Computed values

hybrid DFT (HSE06) predicts that a neutral Mo vacancy (site 4 of 5) in TaMo10 in C2/m (33-atom cell) has a DOS within ~0.4 eV of E$_F$ of 0.486 states/eV per atom.